Computed values

r²SCAN gives a •N≡Al3 dangling bond with an added F, near the interface of Al<sub>2</sub>O<sub>3</sub> on Al<sub>0.25</sub>Ga<sub>0.75</sub>N(0001) (1.3 Å into the Al0.25Ga0.75N from interface 2, the N face, (000-1), of Al0.25Ga0.75N against Al2O3) (remark: one site in one model; the site was built around H, so may be tight; a lower structure may be missing; not checked against measurements) a F binding energy (positive if bound) relative to interstitial F 5.1 Å into Al<sub>0.25</sub>Ga<sub>0.75</sub>N, Fermi level at the Al<sub>0.25</sub>Ga<sub>0.75</sub>N VBM of 2.60 eV.